DFT results

Li<sub>2</sub>TlAsO<sub>4</sub> [No. 121] / HSE06 / calculated smallest direct gap: 4.103 eV
TaRu<sub>2</sub>Sb [No. 123] / PET-MAD-S 1.6 (machine-learned potential) / lowest optical phonon at the zone centre (negative if imaginary): -97.93 cm⁻¹